When the recoil ejection of Cu from the surface of surface obtained by adding 6.1 F atoms per nm² to bare Cu(111) (Cu launched straight out along the surface normal, E_recoil = 5.739 eV, 9×Cu-Cu + 1×Cu-F bonds, 1.44 Å under the highest atom, A = 0.66 nm², T = 0 K, one run) is calculated with r²SCAN molecular dynamics (remark: may be off, as the trajectory didn't conserve energy well), the PE gain (t = 123.64 fs) is 4.18 eV, the PE gain (t = 149.79 fs) is 4.51 eV and the PE gain (t = 185.75 fs) is 4.93 eV.
We ran r²SCAN molecular dynamics on the recoil ejection of HfCl from the surface of monoclinic HfO₂(1̄11), initially bare, with O replaced by 2 Cl at 3.1 per nm² (single trajectory, E_recoil = 25.31 eV, HfCl with its bridging ligands kicked collectively along the outward normal, 4 Hf–O + 1 Hf–Cl + 1 Cl–Hf bonds to the surface, Hf depth 2.33 Å below the top atom, cell area 1.31 nm², 0 K) and found that its PE gain (t = 101.2 fs) is 12.95 eV, its PE gain (t = 127.43 fs) is 15.78 eV, its PE gain (t = 155.63 fs) is 15.95 eV, its PE gain (t = 195.96 fs) is 17.18 eV, its PE gain (t = 235.58 fs) is 17.17 eV and its PE gain (t = 284.21 fs) is 17.81 eV.
We ran r²SCAN molecular dynamics on the recoil ejection of InF from the surface of clean amorphous InGaZnO₄ after replacing O with 2 F at 0.9 nm⁻² (kick along the outward normal to the group InF as a whole with ligands that it shared with its neighbours, which has 3 In-O and 1 F-Ga bonds to the surface and whose In lies 1.10 Å below the highest atom, 1.16 nm² cell at 0 K, one trajectory after a recoil of 13.1 eV) (remark: a learned potential made the glass) and found that its PE gain (t = 132.43 fs) is 9.82 eV and its PE gain (t = 174.42 fs) is 10.09 eV.
We ran r²SCAN molecular dynamics on one impact of a neutral 15 eV Ar atom on tungsten (110) after deposition of 14.2 F per nm² onto the bare surface (normal incidence (polar angle 0°), impact parameter 0.1 Å to the highest atom (F), 0.08 Å to F 1.6 Å above the top and 1.37 Å to W at the top, slab temperature 0 K, depths below the host's topmost atom, negative above) (remark: one trajectory, not a mean) and found that its PE gain (t = 1.3 fs) is -0.01 eV, its PE gain (t = 8.9 fs) is 0.12 eV, its PE gain (t = 16.6 fs) is 1.74 eV, its PE gain (t = 24.6 fs) is 6.45 eV, its PE gain (t = 26.4 fs) is 6.94 eV and its PE gain (t = 57.4 fs) is 3.97 eV.
We ran r²SCAN molecular dynamics on one impact of a neutral 75 eV Ar atom on Si(100)-2×1 fully covered by F-Si-Si-F dimers (normal incidence, impact parameter 1.31 Å to Si (2.5 Å below the top) and 0.63 Å to another Si (3.9 Å below the top), slab at 0 K, depths below the host's highest atom, negative above it) (remark: one trajectory, not a mean) and found that its PE gain (t = 550.6 fs) is 19.63 eV.
When the recoil ejection of MoBr from the surface of surface obtained by adding 1.2 Br atoms per nm² to bare Mo(110) (whole MoBr group kicked away from the surface along its normal, ligands shared with neighbours included, 10 Mo-Mo and 2 Br-Mo surface bonds, Mo 2.09 Å below the topmost atom, 0.84 nm² slab cell at 0 K, single trajectory, 9.467 eV recoil) is calculated with r²SCAN molecular dynamics, the PE gain (t = 172.03 fs) is 7.53 eV, the PE gain (t = 232.03 fs) is 7.82 eV and the PE gain (t = 316.03 fs) is 8.13 eV.
We ran r²SCAN molecular dynamics on the recoil ejection of SiF(OH) from the surface of a-SiO₂ with free OH (reconstructed) + 0.7 HF nm⁻² (T = 0 K, supercell area 1.45 nm², one trajectory following a 18.65 eV outward normal recoil of the whole SiF(OH) species, with its Si atom 1.39 Å deeper than the topmost atom and 2 Si–O bonds to the surface) (remark: a learned potential made the glass) and found that its PE gain (t = 7.19 fs) is 2.15 eV, its PE gain (t = 15.5 fs) is 5.53 eV, its PE gain (t = 23.93 fs) is 8.26 eV, its PE gain (t = 36.54 fs) is 11.27 eV, its PE gain (t = 61.71 fs) is 12.20 eV and its PE gain (t = 103.71 fs) is 14.11 eV.
When one impact of a neutral 50 eV Ar atom on rearranged form of bare β-Si3N4(0001) (incident along the normal, on a line that passes 1.78 Å from N 0.8 Å below the top and 0.46 Å from Si 1.9 Å below the top, slab at 0 K, depths below the host's highest atom, negative above it) is calculated with r²SCAN molecular dynamics (remark: one trajectory, not a mean), the PE gain (t = 0.8 fs) is -0.03 eV, the PE gain (t = 5 fs) is 0.11 eV, the PE gain (t = 9.2 fs) is 1.05 eV, the PE gain (t = 13.5 fs) is 4.52 eV, the PE gain (t = 18.1 fs) is 15.93 eV and the PE gain (t = 20.3 fs) is 24.30 eV.
We ran r²SCAN molecular dynamics on the recoil ejection of Zn from the surface of rearranged form of fluorinated wurtzite ZnO(10-10), with F (θ = 0° kick along the outward normal to Zn, 4.854 eV, anchored by 4 Zn-F and 1 Zn-O bonds, 1.34 Å below the highest atom, 1.34 nm² cell, 0 K, single trajectory) (remark: may be off, as the trajectory didn't conserve energy well) and found that its PE gain (t = 15.32 fs) is 0.95 eV, its PE gain (t = 33 fs) is 1.57 eV, its PE gain (t = 50.99 fs) is 2.44 eV, its PE gain (t = 74.99 fs) is 2.94 eV, its PE gain (t = 104.99 fs) is 3.54 eV and its PE gain (t = 152.99 fs) is 3.55 eV.
When one impact of a neutral 50 eV Ar atom on rearranged form of amorphous Al2O3 with F (incident along the normal, aimed at a point 0.1 Å from the highest Al atom, on a line that passes 0.84 Å from F 1.3 Å above the top and 0.10 Å from Al at the top, slab at 0 K, depths below the host's highest atom, negative above it) is calculated with r²SCAN molecular dynamics (remark: one trajectory, not a mean; a learned potential made the glass), the PE gain (t = 511.5 fs) is 9.79 eV.
We ran r²SCAN molecular dynamics on the recoil ejection of O from the surface of rearranged form of fluorinated β-Ga2O3(010), with terminal F and bridging F (one trajectory with 11.9 eV imparted along the outward normal to O lying 3.01 Å below the uppermost atom and held to the surface by 4 O-Ga bonds, 1.37 nm² surface cell at 0 K) and found that its PE gain (t = 4.58 fs) is 1.44 eV, its PE gain (t = 9.69 fs) is 3.62 eV, its PE gain (t = 15.37 fs) is 4.84 eV, its PE gain (t = 23.47 fs) is 7.31 eV, its PE gain (t = 34 fs) is 8.73 eV and its PE gain (t = 47.88 fs) is 8.96 eV.
When one impact of a neutral 15 eV Ar atom on GaN(0001) with θ(Cl) = 3/4 ML, 1 ML being one per top Ga (normal incidence (polar angle 0°), impact parameter 0.1 Å to the highest atom (Cl), 0.13 Å to Cl 2.1 Å above the top and 0.40 Å to Ga at the top, slab temperature 0 K, depths below the host's topmost atom, negative above) is calculated with r²SCAN molecular dynamics (remark: the total energy wasn't well conserved; one trajectory, not a mean), the PE gain (t = 76.6 fs) is 7.45 eV, the PE gain (t = 95.7 fs) is 7.63 eV, the PE gain (t = 115.4 fs) is 7.48 eV, the PE gain (t = 157.5 fs) is 7.24 eV and the PE gain (t = 325.3 fs) is 5.96 eV.
When one impact of a neutral 5 eV H atom on bare Si0.5Ge0.5(100), with buckled dimers (p(2×2)) (incident along the normal, on a line that passes 0.80 Å from Ge at the top and 1.81 Å from Ge 1.5 Å below the top, slab at 0 K, depths below the host's highest atom, negative above it) is calculated with r²SCAN molecular dynamics (remark: one trajectory, not a mean), the PE gain (t = 0.3 fs) is -0.09 eV, the PE gain (t = 2.3 fs) is -0.29 eV, the PE gain (t = 4.2 fs) is -1.26 eV, the PE gain (t = 6 fs) is -1.82 eV, the PE gain (t = 7.7 fs) is 2.45 eV and the PE gain (t = 8.4 fs) is 0.87 eV.
We ran r²SCAN molecular dynamics on one impact of a neutral 25 eV Ar atom on clean Al(100) (incidence ⊥ surface, two top-layer Al atoms 1.06 and 1.96 Å off the incident axis, slab T = 0 K, depth from the top host atom (+ below, − above)) (remark: one trajectory, not a mean) and found that its PE gain (t = 1.2 fs) is -0.02 eV, its PE gain (t = 7.1 fs) is 0.09 eV, its PE gain (t = 13 fs) is 0.72 eV, its PE gain (t = 19.1 fs) is 2.74 eV, its PE gain (t = 25.8 fs) is 8.01 eV and its PE gain (t = 27.3 fs) is 8.89 eV.
When the recoil ejection of TiO from the surface of initially bare TiN(100), then modified (added O: 8.4 per nm²) (kick along the outward normal to the group TiO as a whole with ligands that it shared with its neighbours, which has 1 Ti-N, 3 Ti-O and 1 O-Ti bonds to the surface and whose Ti lies 0.25 Å below the highest atom, 0.71 nm² cell at 0 K, one trajectory after a recoil of 16.47 eV) is calculated with r²SCAN molecular dynamics, the PE gain (t = 79.26 fs) is 11.36 eV, the PE gain (t = 100.94 fs) is 11.59 eV and the PE gain (t = 126.43 fs) is 12.20 eV.